Computed values

clean (111) surface of copper, reaction pyridine → C5H4N* + H* (by C-H scission), simulation cell cross-section 0.88 nm² by RPBE//r2SCAN+rVV10 (remark: r2SCAN+rVV10 missed its lab check on barriers) => activation barrier (from the adsorbed state) 1.44 eV, transition-state energy (relative to the separated reactants) 1.45 eV
non-crystalline Ga-Zn oxide of metal composition Ga:Zn = 2:1, O atom (bonded to 3 Ga; 2.57 Å from the defect) at an O vacancy holding two H (charge +2; as one H on metal and a hydroxyl; the missing O was bonded to 3 Ga; nearest metals Ga at 1.6 Å, Ga at 2.0 Å, Ga at 2.7 Å, Ga at 3.4 Å and Ga at 3.4 Å) by r2SCAN (remark: such values missed their lab check; a learned potential made the glass; includes a lasting rearrangement of the glass) => quadrupole coupling C_Q of ¹⁷O 5.80 MHz, field-gradient asymmetry η 0.41
two-atom system of uncharged Ar and Te in free space, lowest electronic state found, relative to the separated-atom limit by scalar-relativistic Hartree-Fock (remark: not checked against measurements) => interaction energy (2 Å apart) 5.148 eV, interaction energy (2.2 Å apart) 3.240 eV, interaction energy (2.4 Å apart) 2.378 eV, interaction energy (2.6 Å apart) 1.374 eV, interaction energy (2.8 Å apart) 0.789 eV, interaction energy (3 Å apart) 0.449 eV
ZnO (P63mc) with Ti on 2.78% of the Zn sites (1.2×10²¹ cm⁻³), periodic array of neutral dopants, at the undoped r2SCAN lattice, no spin-orbit coupling by LAK on r2SCAN geometries (remark: the same calculation in HSE06 missed its lab check) => calculated change in the band gap (undoped host with as many electrons in jellium) -0.022 eV, rise of the absorption edge (undoped host with as many electrons in jellium) 1.842 eV, optical effective mass (undoped host with as many electrons in jellium) 0.561 m_e, unscreened plasma energy (undoped host with as many electrons in jellium) 2.41 eV
wurtzite Al$_{0.67}$Sc$_{0.33}$N with 6.25% Mg on the cation sublattice compensated by V_N on 2.08% of N sites, σ = 0, single SQS configuration, Al$_{29}$Sc$_{16}$Mg$_{3}$N$_{47}$ by r2SCAN (remark: not checked against measurements) => lattice constant a 3.291 Å, lattice constant c 5.002 Å
gaseous ZrF3(OH), name: trifluoro(hydroxo)zirconium by PBE0-D3(BJ)//ωB97X-D3(BJ) (remark: not checked against measurements) => vertical ionization energy 12.68 eV, adiabatic ionization energy 11.69 eV, adiabatic electron affinity 0.22 eV, anion vertical detachment energy 1.49 eV
α-Al$_{2}$O$_{3}$, interstitial N ($\mathrm{N_{i}}$) by HSE06 (remark: a lower state may be missing; a further charge may be stable; this method missed its lab check) => highest stable charge 3 e
gaseous BiH2, name: bismuth dihydride by r2SCAN-D4//ωB97X-D3(BJ) (remark: not checked against measurements) => vertical ionization energy 8.36 eV, vertical electron affinity 1.18 eV, adiabatic electron affinity 1.22 eV, anion vertical detachment energy 1.20 eV